With DFT (r2SCAN), we obtain for an In atom (with a share of the trapped electrons; neighbours O at 2.08, 2.11 and 2.21 Å; nearest metal Ga at 2.74 Å; 1.24 Å from the defect) at an O vacancy (charge 0; the missing O was bonded to 1 In, 2 Ga and 1 Zn; nearest metals In at 1.2 Å, Ga at 1.7 Å, Ga at 2.3 Å, Zn at 2.6 Å and In at 3.6 Å) in amorphous InGaZnO4 generated with a cooling rate of 270 K/ps (remark: a learned potential made the glass) a Δn_s in the atomic sphere relative to the same atom without the defect of 0.14.